Computed values

Formula	Space group	Case	Method	Remark	Result
Hf3TiS4Se4	P-3m1	+1.5% biaxial strain in the (0001) plane, other dimensions held	r2SCAN+D3(BJ)	-	calculated direct gap Eg,dir 0.419 eV
Sr2AuZn	P2_1/m	+1.5% biaxial strain in the (001) plane, other dimensions held	PBEsol	-	near-Fermi-level density of states (DOS, window half-width ≈ 0.2 eV) 0.662 states/eV per atom; total energy per atom referenced to zero strain 2.861 meV per atom; average of the two in-plane principal stresses (tension taken as positive) 1.069 GPa
Sr2PbSb2	Cmc21	-	vdW-DF-cx	doubtful	electron band mass 0.36 m_0
cubic perovskite BaNbO3	Pm-3m	at 2 GPa	PET-OMAD-S (machine-learned potential)	-	Hill shear modulus 93.50 GPa; polycrystalline Young's modulus (Hill) 240.2 GPa; elastic stiffness coefficient c11 351.8 GPa; elastic stiffness coefficient c12 102.6 GPa; elastic stiffness coefficient c44 77.05 GPa; ν_VRH 0.284
CaBi2TiO6	R3	at 8 GPa	HSE06	-	E_onset (α = 10 μm⁻¹) 4.149 eV; reflectance at 589 nm 16.25 %; RI at 589 nm 2.351; extinction coefficient κ (λ = 589 nm) 0.000; RI at 193 nm 2.614; extinction coefficient κ (λ = 193 nm) 1.463
Au12Zn3Sn	P4/mmm	-	PET-OMAD-S (machine-learned potential)	without LO-TO splitting	top zone-centre optical mode 151 cm⁻¹
Ni4SiGe	Pmn21	-	PBEsol	-	bulk modulus 205 GPa
L12 CrPd3	Pm-3m	+1.6% biaxial strain in the (001) plane, other dimensions held	HSE06	-	net magnetization 0.16 μ_B/atom
Cr4NiGaC2	P-6m2	+1.5% uniaxial strain along [11-20]	r²SCAN	-	V/N 10.6 Å3/atom
ordered BaCaZnAs0.5P0.5Bi	Cm	at 6 GPa	HSE06	-	calculated energy gap 0.61 eV
CoNi3SiGe	P3m1	at 6 GPa	LDA	-	V/N 10.3 Å3/atom
Sr2GaP2O8F2	P2_1/c	+0.75% biaxial strain in the (001) plane	PBEsol	-	total energy per atom referenced to zero strain 0.641 meV per atom; average of the two in-plane principal stresses (tension taken as positive) 1.046 GPa
MgNb2C	R3m	-	HISS	-	calculated energy gap 0.00 eV
B1 CdSe	-	-	PBEsol	-	near-Fermi-level density of states (DOS, window half-width ≈ 0.2 eV) 0.312 states/eV per atom; mean Fermi velocity ⟨vF⟩ 4.180 10⁵ m/s
Ba2NbIrO6	Fm-3m	-	LDA	doubtful	reciprocal of the direction-averaged inverse hole effective mass 1.615 m_0
B6As5Sb	Pm	-3% biaxial strain in the (100) plane	GLLB-SC	-	electron band mass 0.32 m_0
Ag2SiO3	P2_12_12_1	+1.6% uniaxial strain along [010], other dimensions held	r²SCAN	-	electron band mass 0.50 m_0
TaVCo6	Pmm2	-	OFR2	doubtful	near-Fermi-level density of states (DOS, window half-width ≈ 0.2 eV) 0.949 states/eV per atom; near-EF spin polarization -40.97 %; maximum local spin moment 1.172 μ_B
C6H2Br2N2O	P2_12_12_1	at 3 GPa	HSE06+D3(BJ)	-	calculated energy gap 2.54 eV
Sc4CuZnGa2	R-3m	-	PBEsol	-	calculated energy gap 0.00 eV
CrCu3	Pmmn	-	PET-OMat-S (machine-learned potential)	not the ground state	V/N 12.6 Å3/atom
Ag3Mn3VSe8	R-3m	-	PBEsol	-	elastic stiffness coefficient c13 56.89 GPa; elastic stiffness coefficient c33 89.47 GPa; elastic stiffness coefficient c44 15.12 GPa; maximum local spin moment 3.641 μ_B; ν_VRH 0.372; aggregate compressional wave velocity VP 3.748 km s⁻¹
MoRh3Pt4	I4/mmm	-	LAK	-	V/N 15.4 Å3/atom
C12H18Cd2Cl4N6Se2	P-1	-	PET-OMAD-S+D3(BJ) (machine-learned potential)	without LO-TO splitting	top zone-centre optical mode 3303 cm⁻¹